{"formula": "Al2Ga2Ni7", "sg": "No. 187", "case": "(0001)-plane biaxial strain: -2%", "xc": "PET-OMat-S (machine-learned potential)", "volume per atom [Å³/atom]": 12.0}
{"formula": "Ta2Zr", "sg": "No. 69", "xc": "PET-OMAD-S (machine-learned potential)", "E_f [eV atom⁻¹]": 0.08}